Simulation summary

| Crystal | Symmetry | Method | Tuned fraction of short-range exact exchange [%] | Spatial spread of the Wannier orbital on which the hybrid functional is tuned [Å²] |
|---|---|---|---|---|
| HfTiS6 | P-1 | an optimally tuned hybrid (PBE-based) | 20.1 | 2.47 |
| As4Te4 | P2_1/c | an optimally tuned hybrid (PBE-based) | 25.5 | 3.75 |
| pyrite platinum diphosphide | - | an optimally tuned hybrid (PBE-based) | 15.3 | 2.96 |
| orthorhombic bismuth(III) selenide | Pnma | an optimally tuned hybrid (PBE-based) | 22.1 | 3.68 |
| BaLu2S4 | Pnma | an optimally tuned hybrid (PBE-based) | 34.3 | 2.52 |
| K2SnTe3 | Cmce | an optimally tuned hybrid (PBE-based) | 35.7 | 3.35 |
| tetragonal scheelite BVO | - | an optimally tuned hybrid (PBE-based) | 18.0 | 1.07 |
| ThCr2Si2-type BaCu2S2 | - | an optimally tuned hybrid (PBE-based) | 25.7 | 0.66 |
| alpha-tin monoselenide | - | an optimally tuned hybrid (PBE-based) | 24.0 | 5.49 |
| BiHg3SeS3Br | P6_3mc | an optimally tuned hybrid (PBE-based) | 22.9 | 3.78 |
| rubidium metaphosphate (RbPO3) | Cmcm | an optimally tuned hybrid (PBE-based) | 37.9 | 1.05 |
| NaCaAs | F-43m | an optimally tuned hybrid (PBE-based) | 38.7 | 3.10 |